[LDA] 3R-MoS2 in R3m, +2% uniaxial strain along [1-100], other dimensions held: lowest optical-branch frequency at the BZ center (negative for an imaginary mode) = 289.8 cm⁻¹